Computed values

Sn at the coincidence interface of Mo(110) with bcc Ta(110) (most stable site, one solute atom per 0.63 nm², matched at 9:8 surface cells, rotated by 19.5°, Ta strained by 1.1% and 1.1%) was studied in r2SCAN meta-GGA (remark: an idealized interface, with no sites tried inside the Ta; an atom of the conductor has entered the other material), where its shortest Sn-Mo distance from the solute equals 2.78 angstrom, its shortest Sn-Ta distance from the solute equals 2.91 angstrom, its atoms-in-molecules (AIM) charge of the Sn solute atom equals -0.30 e and its volume of the Voronoi polyhedron around the Sn solute equals 16.7 Å³.